r2SCAN on HSE06 geometries predicts that the nitrogen–nitrogen complex (N_O–N_O) in monoclinic ZrO2 (charge -1, spin 1/2, on the O site with 4 Zr at a mean 2.21 Å and the O site with 4 Zr at a mean 2.21 Å, about Ci symmetry, nucleus: Zr with 6 O at 2.05 to 2.30 Å and 1 N at 2.18 Å, 2.18 Å from the atom with the most spin, mean of 2 alike) (remark: this charge is never the stable one; the isotropic part is numerically unsure by about 3 MHz; the isotropic part lacks core polarization; in a test radical the isotropic part was over 25% off the all-electron value) has an isotropic ⁹¹Zr HFCC of -9.46 MHz. HSE06 gives Ti on Hf's site next to interstitial H in HfZrO4 in Pc (polar orthorhombic phase, Hf and Zr in alternate (001) planes, charge -3, spin 1, about C1 symmetry, nucleus: Zr with 7 O at 2.07 to 2.34 Å, 3.4 Å from the atom with the most spin) (remark: hardly checked against measurements for such a metal; the isotropic part is numerically unsure by about 3 MHz; the isotropic part lacks core polarization) an isotropic ⁹¹Zr HFCC of 1.02 MHz. DD-PBE0 on HSE06 geometries predicts that a vacancy of O next to a vacancy of Si in ZrSiO4 in I41/amd (charge -3, spin 1/2, about Cs symmetry, nucleus: Zr with 7 O at 2.14 to 2.30 Å, with the most spin) (remark: hardly checked against measurements for such a metal; much of the isotropic part may be the PAW potential's error; the isotropic part is numerically unsure by about 3 MHz; the orbital term is left out, and may be large; the isotropic part lacks core polarization) has an isotropic ⁹¹Zr HFCC of -71.6 MHz. DD-PBE0 on HSE06 geometries predicts that the zirconium–nitrogen complex (Zr_Hf–N_i) in baddeleyite-type HfO2 (charge +2, spin 1/2, about C1 symmetry, nucleus: Zr with 7 O at 2.07 to 2.29 Å and 1 N at 2.40 Å, part of the defect, 2.4 Å from the atom with the most spin) (remark: the isotropic part is numerically unsure by about 3 MHz; the isotropic part lacks core polarization) has an isotropic ⁹¹Zr HFCC of 5.47 MHz.